Computed values

Compound	Space group	Case	Functional	Remark	Result
α-aluminum oxide	#167	silicon at the aluminum position adjacent to silicon at the aluminum position, charge +1, spin 1/2, about C1 symmetry, nucleus: Al with 6 O at 1.84 to 1.98 Å, 3.36 Å from the atom with the most spin	PBEsol on HSE06 geometries	this charge is never the stable one; the isotropic part lacks core polarization	²⁷Al Fermi contact coupling A<sub>iso</sub> 25.1 MHz; b(²⁷Al) = (A<sub>∥</sub> − A<sub>iso</sub>)/2 1.15 MHz
Pd_2 cluster on the clean wurtzite ZnO(10-10) surface	-	lowest-lying isomer found, unreacted with the support	r²SCAN+rVV10	this method missed its lab check; this method wrongly makes the bulk metal magnetic	formation energy per atom relative to the bulk metal 1.87 eV